Simulation summary

[r²SCAN+D3(BJ)-ATM] ordered W₀.₇₅Mo₀.₂₅ (P4/mmm): density of states within about 0.4 eV of the Fermi level = 0.452 states/eV per atom